Q: What does r2SCAN give for an H on metal at an O vacancy holding two H (charge +2) in amorphous In-Ga-Zn-O (In:Ga:Zn = 2:3:1) (remark: such values missed their lab check, which had only other elements; a learned potential made the glass; some sites include a lasting rearrangement of the glass)?
A: The arithmetic mean of the ²H C_Q magnitudes at 8 sites is 0.074 MHz, the lower end of the range of ²H C_Q magnitudes at 8 sites is 0.062 MHz, the maximum magnitude of the ²H quadrupolar coupling constant C_Q over 8 sites is 0.102 MHz and the variability (1 SD) in the magnitude of the ²H QCC (C_Q) across 8 sites is 0.013 MHz.

Task: estimate the TASK on r²SCAN+rVV10 geometries result for a shorted capacitor of wurtzite Al0.67Sc0.33N (0001) between W(110) electrodes (8 cation planes thick, ordered alloy with zigzag chains of the rarer cation, bcc W strained to fit the film, abrupt single-domain model, with 2/3 N added for each outermost cation at its top interface, polarized toward the top interface) (remark: not checked against measurements).
Answer: out-of-plane internal field E_int in the film (positive if parallel to the polarization) 6.8 MV/cm

Task: estimate the r2SCAN result for Ti-doped InAs (F-43m, 5.6×10²⁰ cm⁻³, 3.12% of In sites substituted) (periodic charge-neutral dopants, lattice of the undoped crystal from vdW-corrected r2SCAN (rVV10), site point group -42m, no spin-orbit coupling) (remark: not checked against measurements; another form is close in energy, and other methods may prefer it).
Answer: average energy of the lowest majority-spin Ti d-like level in the conduction band referenced to the VBM 0.530 eV, bottom of the lowest majority-spin Ti d level in the conduction band, above the valence band edge 0.510 eV, E_top(lowest majority-spin Ti d, CB) − E_VBM 0.590 eV, electron occupancy of the lowest spin-up (majority) Ti d level in the conduction band 93 % and Ti site-projected fraction of the lowest majority-channel Ti d-like CB state 78 %

Q: What does LAK on r²SCAN geometries give for an O atom (bonded to 4 Zn; 3.79 Å from the defect) at an O vacancy (charge +2; the missing O was bonded to 4 Zn; nearest metals Zn at 2.3 Å, Zn at 2.4 Å, Zn at 2.6 Å, Zn at 3.3 Å and Zn at 3.4 Å) in amorphous ternary oxide containing gallium and zinc in a mole ratio of 1 to 5 (remark: such values missed their lab check; a learned potential made the glass; the sign means little, as η is near 1)?
A: The C_Q(¹⁷O) is 1.01 MHz.

Q: What does r2SCAN give for Sn substituting for Zn at an a-type threading edge dislocation (TED) in ZnO (zinc oxide) [#186] (Burgers vector 1/3⟨11-20⟩, line along [0001], glide plane (1-100), core structure: 8 ring, one defect per 10.4 Å of line) (remark: not checked against measurements)?
A: The Fermi level above the bulk VBM at which the defect at the core changes between charge states +2 and 0 is 1.13 eV.

Task: estimate the PBEsol result for the band of the antisymmetric Ru-O stretch of O bonded to three Ru (2 modes per cell) at the reacting site after the step OMe* → O* + CH3* (earlier: OMe is adsorbed alone) on bare Ru(0001) (1.0 nm² cell) (remark: the product may have lower forms).
Answer: mean internuclear distance r of the bonds taking part in the stretch 1.984 angstrom

Task: estimate the transition-state theory on PBEsol result for a single Ru adatom on bare anatase TiO2(101) (remark: the same calculation in r2SCAN+rVV10 missed its lab check on barriers; it lies within the top layers, so is no ordinary adatom; assumes that the spin changes freely along the path; the prefactor is assumed, and may be tenfold off).
Answer: jump rate per path along the easiest diffusion direction at 25 °C 2.9e-17 s⁻¹, jump rate per path along the easiest diffusion direction at 100 °C 2.9e-11 s⁻¹, jump rate per path along the easiest diffusion direction at 250 °C 0.00021 s⁻¹ and jump rate per path along the easiest diffusion direction at 400 °C 1.4 s⁻¹

Q: What does HISS give for F_i defect in amorphous In-Ga-Zn oxide, cation ratio In:Ga:Zn = 2:1:1 (remark: a learned potential made the glass; not checked against measurements; a lower hop is often missed; one hop doesn't show how mobile it is)?
A: The spread (standard deviation) across sites of the lowest one-hop diffusion barrier of F, charge -1 is 0.41 eV.